Crystal  Symmetry  Case  Functional  Result
NiFe<sub>2</sub>Ru  #123  -  DFT (PBE)  density of electronic states g(E) within roughly 0.2 eV on either side of the Fermi level 1.692 states/eV per atom; Fermi velocity averaged over the Fermi surface 1.841 10⁵ m/s; spin polarization near E<sub>F</sub> -24.49 %; maximum site-projected spin moment 2.723 Bohr magnetons
ordered Cd<sub>0.2</sub>Hg<sub>0.8</sub>S  #160  -  Stillinger-Weber (force field)  bulk elastic modulus 67 GPa
HfZr3O8  P-4m2  +3% biaxial strain in the (001) plane  DFT (PBE)  ΔE vs. the undeformed cell 32.01 meV per atom; average in-plane stress (σ<sub>xx</sub> + σ<sub>yy</sub>)/2 (tensile > 0) 14.59 GPa
WMoS3Se  P3m1  -  rev-vdW-DF2  hole effective mass (harmonic mean over directions) 0.894 m_0
CoRu<sub>2</sub>Ta  #123  -  DFT (PBE)  E<sub>f</sub> -0.19 eV/atom
InSe  -  sheet  HSE06@PBE  theoretical band-gap energy 2.42 eV
ordered W<sub>0.25</sub>Mo<sub>0.75</sub>Te<sub>2</sub>  #44  (001) plane strained biaxially by -3.6%, remaining dimensions unchanged  optB88-vdW  average electron effective mass 0.44 m_0
TlNaCl<sub>3</sub>  #225  -  rSCAN  E<sub>f</sub> -1.20 eV/atom
Nd2Fe13Co4B2  C2/m  -  DFT (PBE)  E<sub>f</sub> -0.03 eV/atom
ordered InP<sub>0.5</sub>Sb<sub>0.5</sub>  #156  -  PET-OMAD-S (machine-learned potential)  modulus of rigidity (Hill average) 20.45 GPa; Young's modulus E in the Hill approximation 53.98 GPa; elastic stiffness coefficient c<sub>11</sub> 78.14 GPa; elastic stiffness coefficient c<sub>12</sub> 39.45 GPa; elastic stiffness coefficient c<sub>13</sub> 28.85 GPa; elastic stiffness coefficient c<sub>33</sub> 99.52 GPa
TlLuTe2  R-3m  on the lattice of TlSbTe2  PET-OMat-S (machine-learned potential)  lowest Γ-point phonon frequency excluding acoustic modes (imaginary reported as negative) 37.12 cm⁻¹
CoPSe3  R-3  -  r²SCAN+rVV10  volume 20.1 A^3/atom